First-principles data

We ran r2SCAN+rVV10 on the (10-10) surface of PdNiGe (P-62m) (10.8 Å film) (remark: doubtful: it includes the strain energy of another functional's geometry) and found that its specific surface energy is 1.92 J/m².
We ran HSEsol on a (10-10)-oriented Mg2Ni3As surface (No. 194) (8.6 Å film) (remark: doubtful: it includes the strain energy of another functional's geometry) and found that its specific surface energy is 1.60 J/m².
We ran HISS on a (110)-oriented Ta5W surface (No. 123) (9.2 Å film) (remark: doubtful: it includes the strain energy of another functional's geometry) and found that its specific surface energy is 2.89 J/m².
When a (010)-oriented Hf2TaNbO8 surface (No. 35) (10.2 Å film) is calculated with DFT-r2SCAN (remark: doubtful: a label or description may not fit the structure that was computed), the specific surface energy is 1.01 J/m².
We ran MACE-MPA-0 (machine-learned potential) on a (10-10)-oriented Co3AuSn2 surface (No. 164) (7.5 Å film) and found that its specific surface energy is 0.99 J/m².
We ran PET-OMat-S (machine-learned potential) on a (110)-oriented Pd5Zn4Al surface (No. 123) (6.6 Å film) and found that its specific surface energy is 1.04 J/m².
We ran DFT-r2SCAN on a (11-20)-oriented TiNbMo4Ru2 surface (No. 166) (11.0 Å film) and found that its specific surface energy is 2.53 J/m².
When the (100) surface of Cs2OsO2Cl4 (I4/mmm) (7.2 Å film) is calculated with MACE-MPA-0 (machine-learned potential), the specific surface energy is 0.08 J/m².
When a (100)-oriented BaIrRhP2 surface (No. 119) (7.8 Å film) is calculated with DFT-HSE06 (remark: doubtful: it includes the strain energy of another functional's geometry), the specific surface energy is 0.89 J/m².
When a (010)-oriented Co2Pt2NiAl surface (No. 12) (7.4 Å film) is calculated with r2SCAN+rVV10 (remark: doubtful: it includes the strain energy of another functional's geometry), the specific surface energy is 2.38 J/m².
We ran DFT-HSE06 on a (010)-oriented Sr3Ga4 surface (No. 71) (9.4 Å film) (remark: doubtful: it includes the strain energy of another functional's geometry) and found that its specific surface energy is 0.77 J/m².
When a (11-20)-oriented HfPd4Al3 surface (No. 166) (8.8 Å film) is calculated with PET-OMAD-S (machine-learned potential), the specific surface energy is 1.36 J/m².